DFT results

With r2SCAN, of the electrons alone, at long wavelengths, we obtain for V2BiSmO8 in I-4m2, #119 a refractive index of 2.145 and a double refraction of 0.243. Calculations on rock-salt SrO in Fm-3m, #225 with r2SCAN, of the electrons alone, at long wavelengths yield a refractive index of 1.880 and a double refraction of 0.000. In experiments on SrO (Fm-3m), the refractive index is 1.87 (rock-salt, at 589 nm).